First-principles data

Formula  System  Theory  Remark  Intrinsic-atomic-orbital (IAO) charge of C (ground state) [e]
4H-SiC(11-20) with an overlayer of SiO2  C atom (bonded to 3 Si at 1.77 to 1.78 Å; 2.0 Å from the defect's centre; 5.3 Å into the 4H-SiC from the interface) at a Si vacancy (charge -3; spin moment 1 μB; 5.3 Å into the 4H-SiC from the interface) in a stack  HSE06  one small model of the interface  -1.18